[transition-state theory with Eckart tunneling on ωB97M-V//ωB97X-D3(BJ)] the gas-phase protolysis Rh(EtCp)(chd) + HCl → Rh(chd)Cl + EtCpH, EtCpH: 1-ethylcyclopentadiene, chd: 1,3-cyclohexadiene (remark: this method missed its lab check on rates): log10 of the per-collision reaction probability at 100 °C in the high-pressure limit = -16.8, log10 of the per-collision reaction probability at 200 °C in the high-pressure limit = -14.2, log10 of the per-collision reaction probability at 300 °C in the high-pressure limit = -12.4, log10 of the per-collision reaction probability at 400 °C in the high-pressure limit = -11.2
[rev-vdW-DF2] CH₃CH₂O on Cl/Ir(111) at an Cl precoverage of 7.8 atoms/nm², A = 1.03 nm² (remark: the layer rearranges into a higher form than its reference, and a lower one may exist; the search may have missed a lower arrangement of the layer): shortest O-Ir distance (adsorbate O, surface Ir) = 1.93 Å, longest intra-adsorbate C-H bond length = 1.11 Å, d_C–C of the adsorbed species = 1.52 Å, C–O bond length in the adsorbate = 1.42 Å